Relaxed structures from a DFT study of an O vacancy near the interface of SiO2 on the polar faces of Al0.25Ga0.75N

They can include metastable forms and reference structures, such as a clean host or a free molecule. Learned potentials proposed many of the starting structures, and made any amorphous part.

A periodic cell (Al40Ga118H12N150O145Si66), relaxed in HSE06:
531
Lattice="11.0371 11.4701 0 -11.9201 11.4701 0 0.8757 -0.6175 24.9292" pbc="T T T"
N -2.981 7.178 0.498
N -9.174 8.838 0.453
N 2.306 8.836 0.459
N -3.423 18.648 0.497
N -6.851 11.062 0.6
N 4.627 11.061 0.603
N -2.072 4.156 0.697
N 3.299 5.714 0.731
N 0.166 6.444 0.719
N -6.054 7.931 0.697
N 5.427 7.93 0.701
N -2.515 15.626 0.696
N 2.857 17.185 0.729
N -0.277 17.914 0.716
N -5.678 16.36 0.755
N 5.801 16.361 0.756
N -1.105 1.134 0.945
N 1.038 3.391 0.863
N -0.718 9.562 0.856
N -3.692 10.321 0.86
N 7.785 10.319 0.86
N -10.037 11.88 0.882
N 1.445 11.882 0.88
N -1.545 12.602 0.943
N -4.693 13.373 0.881
N 6.785 13.373 0.882
N 0.596 14.861 0.862
N -1.161 21.031 0.856
N -7.783 14.162 0.964
N 3.695 14.162 0.965
Ga -1.181 7.711 1.242
Ga -7.382 9.298 1.222
Ga 4.098 9.298 1.227
Ga -1.623 19.18 1.241
Ga -0.321 4.697 1.349
Ga -3.447 5.407 1.258
Ga 1.926 7.031 1.277
Ga -4.256 8.51 1.314
Ga 7.223 8.51 1.317
Al -10.422 10.061 1.288
Al 1.058 10.062 1.29
Ga -8.172 12.315 1.322
Ga 3.307 12.316 1.326
Ga -0.763 16.167 1.347
Ga -3.889 16.876 1.256
Ga 1.483 18.502 1.272
Ga -2.465 2.393 1.417
Ga 2.792 3.971 1.435
Al 5.023 6.171 1.385
Al -1.988 10.853 1.445
Al 9.49 10.854 1.443
Ga -5.125 11.553 1.361
Ga 6.354 11.553 1.362
Ga -2.905 13.862 1.416
Ga 2.35 15.442 1.434
Al 4.581 17.642 1.383
Al 0.595 1.653 1.469
Al 0.154 13.122 1.467
Ga -6.009 14.639 1.511
Ga 5.47 14.64 1.511
N -3.441 5.45 3.247
N -1.201 7.72 3.22
N -7.369 9.226 3.225
N 4.11 9.227 3.229
N 1.107 9.982 3.208
N -3.883 16.92 3.246
N -1.644 19.188 3.218
N 0.664 21.451 3.207
N 0.63 1.644 3.331
N -0.306 4.691 3.293
N 5.009 6.218 3.285
N 1.976 7.013 3.263
N -4.316 8.484 3.262
N 7.162 8.483 3.264
N -2.03 10.794 3.317
N 9.446 10.793 3.316
N -5.143 11.558 3.31
N 6.335 11.558 3.311
N -8.19 12.324 3.294
N 3.289 12.325 3.296
N 0.189 13.114 3.329
N -0.748 16.161 3.292
N 4.568 17.688 3.283
N 1.533 18.482 3.26
N 2.811 3.998 3.368
N -2.943 13.876 3.358
N 8.534 13.877 3.359
N -6.008 14.676 3.421
N 5.47 14.676 3.421
N 2.369 15.468 3.367
Ga 1.033 3.438 3.95
Ga -2.085 4.211 3.929
Al 3.265 5.749 3.914
Ga 0.168 6.482 3.88
Ga -2.962 7.222 3.897
Al -6.052 7.988 3.866
Al 5.426 7.988 3.871
Al 2.388 8.758 3.888
Ga -0.692 9.5 3.865
Ga -3.815 10.273 3.918
Ga 7.662 10.273 3.919
Ga -6.902 11.019 3.921
Ga 4.577 11.019 3.925
Ga -9.967 11.797 3.878
Ga 1.512 11.797 3.881
Ga -1.593 12.593 3.932
Ga 9.884 12.593 3.93
Ga 0.591 14.907 3.95
Ga -2.527 15.681 3.929
Al -5.597 16.446 3.926
Al 5.882 16.446 3.924
Al 2.823 17.219 3.911
Ga -0.275 17.951 3.878
Ga -3.405 18.691 3.898
Al 1.946 20.227 3.883
Ga -1.137 20.969 3.862
Ga -4.707 13.343 3.973
Ga 6.77 13.343 3.973
Ga -7.796 14.125 3.951
Ga 3.683 14.126 3.952
N 3.236 5.755 5.816
N -2.952 7.246 5.85
N -6.059 8.025 5.777
N 5.418 8.025 5.782
N 2.407 8.738 5.815
N -0.7 9.512 5.813
N -9.979 11.808 5.824
N 1.499 11.809 5.827
N -5.593 16.443 5.821
N 5.888 16.443 5.819
N 2.795 17.225 5.814
N -3.396 18.715 5.849
N 1.966 20.206 5.809
N -1.146 20.979 5.809
N 0.999 3.445 5.88
N -2.034 4.215 5.875
N 0.189 6.452 5.854
N -3.852 10.308 5.874
N 7.624 10.307 5.876
N -6.878 11.007 5.886
N 4.6 11.007 5.889
N -1.598 12.582 5.866
N 9.878 12.581 5.864
N -4.726 13.309 5.907
N 6.751 13.309 5.908
N -7.804 14.118 5.89
N 3.675 14.119 5.891
N 0.555 14.914 5.88
N -2.477 15.685 5.874
N -0.254 17.921 5.852
Al 1.931 6.981 6.423
Al -7.332 9.251 6.443
Ga -2.044 10.78 6.447
Ga 9.432 10.779 6.444
Al 1.488 18.449 6.419
Ga 0.614 21.497 6.443
Ga 0.616 1.623 6.464
Ga 2.784 3.958 6.458
Al -0.292 4.696 6.453
Ga -3.396 5.464 6.517
Ga 5.013 6.247 6.503
Ga -1.173 7.744 6.459
Ga -4.3 8.506 6.496
Ga 7.177 8.505 6.498
Al 4.145 9.253 6.452
Ga 1.059 10.031 6.455
Al -5.15 11.556 6.48
Al 6.326 11.556 6.484
Ga -8.219 12.31 6.477
Ga 3.259 12.31 6.48
Ga 0.177 13.092 6.471
Ga -2.935 13.867 6.456
Ga 8.542 13.868 6.454
Ga -6.022 14.657 6.489
Ga 5.457 14.658 6.489
Ga 2.341 15.428 6.456
Al -0.736 16.165 6.454
Ga -3.839 16.933 6.518
Ga 4.574 17.717 6.499
Ga -1.617 19.211 6.458
N -0.291 4.665 8.336
N 1.934 6.959 8.327
N -0.738 16.134 8.338
N 1.491 18.426 8.323
N 0.646 1.577 8.405
N 2.815 3.916 8.395
N -1.2 7.77 8.405
N -7.296 9.225 8.355
N 4.181 9.23 8.365
N 1.069 10.091 8.42
N -2.037 10.766 8.383
N 9.439 10.763 8.38
N -5.156 11.575 8.375
N 6.321 11.576 8.38
N -8.248 12.35 8.437
N 3.232 12.354 8.436
N 0.21 13.047 8.415
N -2.94 13.854 8.373
N 8.537 13.855 8.372
N -6.055 14.696 8.443
N 5.425 14.698 8.444
N 2.369 15.387 8.391
N -1.646 19.235 8.405
N 0.621 21.553 8.404
N -3.44 5.442 8.469
N 5.061 6.245 8.496
N -4.341 8.48 8.46
N 7.136 8.477 8.464
N -3.886 16.912 8.469
N 4.624 17.714 8.493
Ga 0.12 6.462 8.932
Ga 2.384 8.759 8.914
Al -7.799 14.146 8.944
Al 3.677 14.146 8.939
Ga -0.324 17.93 8.931
Ga 1.943 20.229 8.898
Ga 1.036 3.387 9.031
Ga -2.059 4.163 9.014
Ga 3.28 5.682 9.033
Ga -3.817 10.281 8.998
Ga 7.659 10.279 8.998
Ga -6.909 11.03 9.007
Ga 4.564 11.039 9.021
Al -9.977 11.828 9.015
Al 1.514 11.837 9.042
Ga -1.609 12.571 8.969
Ga 9.865 12.569 8.961
Ga -4.709 13.378 9.019
Ga 6.769 13.379 9.019
Ga 0.591 14.859 9.035
Ga -2.507 15.633 9.017
Ga 2.842 17.15 9.024
Ga -2.962 7.238 9.103
Al -6.052 8.004 9.147
Ga -0.7 9.536 9.073
Al -5.602 16.42 9.135
Al 5.884 16.421 9.136
Ga -3.407 18.703 9.111
Ga -1.146 21.001 9.067
Al 5.424 8.006 9.15
N -7.828 14.179 10.79
N 3.645 14.195 10.777
N 1.92 20.156 10.83
N -2.039 4.102 10.924
N 0.157 6.485 10.853
N 2.36 8.685 10.851
N -3.784 10.291 10.915
N 7.695 10.288 10.915
N -1.618 12.585 10.871
N 9.854 12.581 10.862
N -2.494 15.576 10.929
N -0.282 17.956 10.854
N 0.998 3.3 10.977
N 3.205 5.716 11.02
N -2.941 7.239 11.043
N -6.948 11.01 11.001
N 4.533 11.021 11.011
N -9.952 11.835 10.96
N 1.548 11.855 10.992
N -4.658 13.381 10.959
N 6.817 13.385 10.966
N 0.547 14.779 10.984
N 2.768 17.192 11.007
N -6.133 8.076 11.137
N 5.344 8.079 11.14
N -0.651 9.579 11.072
N -5.615 16.403 11.089
N 5.88 16.401 11.1
Al 1.439 18.421 11.144
N -3.386 18.701 11.056
N -1.098 21.04 11.065
Al 1.877 6.948 11.17
Ga -8.156 12.432 11.385
Al 0.543 1.53 11.532
Ga -0.274 4.669 11.513
Ga -10.31 10.031 11.549
Ga -2.046 10.832 11.536
Ga 9.434 10.828 11.532
Ga -5.128 11.588 11.513
Ga 6.355 11.583 11.511
Ga 3.356 12.465 11.476
Al -2.896 13.835 11.548
Al 8.586 13.836 11.545
Ga -0.729 16.144 11.511
Al -7.54 9.322 11.649
Ga 1.175 10.047 11.563
Al 0.104 13.005 11.553
Ga -6.083 14.554 11.598
Ga 5.383 14.551 11.576
Ga 2.307 15.363 11.644
Ga 2.751 3.881 11.659
Ga -3.308 5.404 11.666
Ga -1.143 7.735 11.732
Ga -4.257 8.542 11.678
Ga 7.218 8.541 11.684
Al 3.942 9.332 11.654
Ga -3.777 16.865 11.669
Ga -1.585 19.201 11.738
Ga 4.974 6.218 11.802
Ga 4.536 17.686 11.798
O 4.649 13.484 13.036
O 0.247 0.917 13.141
O -8.794 9.685 13.096
O 2.689 9.727 13.108
O -6.707 13.58 13.083
H 2.801 3.778 13.184
O -0.069 5.159 13.242
H -0.929 7.848 13.25
O -0.208 12.401 13.165
O -2.591 13.604 13.237
O 8.904 13.606 13.233
H 2.347 15.274 13.17
O -0.626 16.652 13.24
O -4.998 11.376 13.277
O 6.504 11.42 13.28
H -1.381 19.328 13.257
O -2.753 5.247 13.376
O -3.941 8.912 13.444
O 7.517 8.931 13.449
O -3.33 16.648 13.411
O 4.998 6.094 13.635
O 4.535 17.531 13.626
O -2.406 11.046 13.734
O 9.087 11.044 13.716
Si 9.88 12.545 13.936
Si -3.989 10.402 14.032
Si 7.5 10.425 14.028
Si -1.617 12.55 13.954
Si -1.363 5.237 14.184
Si -1.916 16.683 14.184
Si 4.776 13.77 14.643
O 3.292 7.721 14.675
Si -8.473 9.328 14.701
Si 3.009 9.297 14.693
Si -6.576 13.865 14.679
O 2.96 19.247 14.734
O 5.964 14.893 14.787
O -5.425 15.026 14.807
O 4.382 10.084 14.926
O -7.187 10.254 14.928
Si 4.173 6.391 14.986
Si 3.739 17.847 14.99
O 3.306 14.234 15.133
O -1.249 3.998 15.209
O -1.362 6.544 15.175
O -8.074 14.248 15.177
O -1.752 15.464 15.221
O 2.559 16.746 15.248
O -1.994 17.99 15.161
O 3.043 5.258 15.278
O -0.79 1.455 15.459
O -4.588 10.457 15.544
O 6.923 10.5 15.547
O -1.266 12.937 15.483
O 5.166 12.511 15.565
O -6.157 12.597 15.587
O 1.228 3.222 15.668
O 0.728 14.734 15.682
Si 2.754 3.762 15.831
O -9.657 9.533 15.787
O 1.879 9.566 15.818
Si 2.259 15.256 15.816
O -3.689 5.563 15.908
Si 5.382 10.944 15.858
Si -6.097 11.011 15.852
Si -0.34 2.942 15.987
Si -0.833 14.428 16.017
Si 6.721 15.521 16.082
Si -4.642 15.72 16.07
Si -2.502 6.648 16.296
O 5.1 6.627 16.347
Si -3.135 18.008 16.3
O -6.373 6.525 16.35
O -2.826 8.241 16.531
O 8.546 8.162 16.592
O -1.061 21.034 16.642
O -0.558 9.649 16.656
O 7.754 14.455 16.719
O -3.723 14.57 16.773
O -5.88 15.835 17.139
Si 0.48 20.837 17.143
Si 0.97 9.4 17.167
O 5.545 15.695 17.186
O -6.571 10.64 17.345
O 3.001 3.791 17.407
Si 9.42 9.295 17.368
Si -2.004 9.377 17.358
O 4.923 10.588 17.357
O 2.559 15.275 17.381
O -0.793 3.031 17.552
O -2.876 10.721 17.629
O 8.574 10.659 17.642
O -1.256 14.533 17.59
Si 5.617 5.811 17.691
O -1.975 6.16 17.747
Si 5.193 17.192 17.689
O -2.488 17.535 17.725
O 1.091 7.947 17.922
O 0.636 19.397 17.915
Si -2.347 2.929 18.052
Si -2.811 14.454 18.107
O -10.096 10.534 18.195
O 1.433 10.546 18.236
O -4.516 6.236 18.514
O 6.943 6.308 18.537
O 4.406 5.64 18.732
Si 2.708 16.078 18.75
O 3.983 17.081 18.743
Si 3.144 4.617 18.76
O 8.505 13.01 18.833
Si -3.002 5.736 18.926
O -1.597 8.903 18.855
Si -6.531 11.045 18.906
Si 4.949 11.026 18.911
O -3.011 13.049 18.853
O -2.051 20.335 18.87
O -2.834 4.124 19.049
O 1.843 5.552 18.977
Si -3.434 11.507 18.956
Si 8.04 11.478 18.955
O 1.409 17.013 18.971
Si -3.479 17.217 18.965
O -7.409 12.394 19.124
O 4.043 12.359 19.114
O -5.003 11.41 19.191
O 6.466 11.44 19.19
O -3.314 15.609 19.154
Si 1.402 7.076 19.281
Si 0.961 18.534 19.274
Si -10.25 11.092 19.723
O 3.389 3.441 19.828
O 4.473 9.738 19.795
O -7.028 9.757 19.78
Si 1.252 11.091 19.765
O 2.945 14.892 19.806
O 2.106 1.166 19.933
O 2.638 7.813 20.009
O 1.663 12.639 19.98
O 2.197 19.278 19.996
Si -8.341 13.328 20.08
Si 3.145 13.319 20.081
Si -1.519 9.832 20.188
Si 9.958 9.824 20.182
O -0.273 10.848 20.196
O 11.178 10.872 20.156
O -2.529 6.448 20.29
O 0.127 6.908 20.288
O -2.802 10.788 20.265
O 8.655 10.755 20.27
O -2.977 17.968 20.295
O -0.311 18.356 20.287
Si -8.204 9.114 20.699
Si 3.292 9.108 20.718
O -9.353 10.248 20.766
O 2.161 10.257 20.804
Si -1.274 7.117 21.063
Si -1.702 18.599 21.068
O -1.448 8.707 21.324
O -1.839 20.19 21.336
O -7.609 13.351 21.516
O 3.908 13.361 21.499
O -6.127 11.225 22.105
O 5.356 11.222 22.11
O -7.842 8.675 22.229
O 3.652 8.661 22.244
O -1.369 6.468 22.577
Si -6.683 12.634 22.604
Si 4.808 12.636 22.603
O -1.807 17.938 22.577
O 5.368 4.216 23.231
O -5.332 8.641 23.179
O 6.157 8.64 23.184
O 4.925 15.681 23.235
O 0.007 4.288 23.302
O 1.577 7.312 23.261
O -0.436 15.755 23.301
O 1.134 18.78 23.255
O -1.263 1.925 23.394
O -2.69 4.108 23.4
O 2.769 4.707 23.358
O -4.073 6.261 23.408
O -5.494 13.422 23.379
O -1.704 13.391 23.395
O 5.996 13.421 23.382
O -3.133 15.572 23.398
O 2.327 16.174 23.356
O -4.511 17.733 23.41
O 1.555 0.877 23.527
Ga -5.452 10.38 23.537
Ga 6.028 10.378 23.543
O 1.113 12.342 23.525
O 4.684 6.622 23.563
O -2.746 8.332 23.586
O 8.741 8.335 23.579
Si 2.719 8.379 23.56
O -1.136 10.346 23.647
O -3.709 10.908 23.593
O 7.771 10.91 23.596
O 4.24 18.091 23.556
Si 2.272 19.853 23.55
Ga 1.207 5.573 23.694
Si -2.517 6.748 23.688
O -9.46 9.864 23.685
O 2.03 9.863 23.688
O 10.344 10.351 23.653
O 3.691 12.134 23.744
Ga -4.896 15.19 23.732
Ga 6.584 15.193 23.734
Ga 0.764 17.042 23.69
Si -2.955 18.221 23.687
Si -1.261 3.467 23.81
O -7.787 12.122 23.753
Si -1.703 14.934 23.808
Ga -0.192 0.595 23.893
Si 4.217 5.085 23.859
Si -5.322 7.239 23.851
Si 6.16 7.238 23.855
Ga -0.633 12.061 23.891
Si 3.774 16.554 23.857
Si -2.608 9.855 24.021
Si 8.872 9.857 24.022
Si -9.196 11.413 24.055
Si 2.288 11.415 24.052
H 1.94 2.752 24.769
H 0.103 9.044 24.766
H -3.854 12.724 24.787
H 7.624 12.725 24.788
H 1.499 14.223 24.768
H -0.34 20.513 24.766
H -6.81 13.579 24.881
H 4.667 13.579 24.882
